When AsGa3Sb2 (P3m1, no. 156) (under uniaxial strain of +2.4% in the [1-100] direction) is calculated with DFT-LDA, the calculated Eg is 0.0 eV. We ran vdW-DF-cx on PtCu3 (Pm-3m) and found that its calculated Eg is 0.0 eV. Experiment gives PtCu3 (Pm-3m) a band gap of 0 eV (ordered L1_2, metallic, no gap).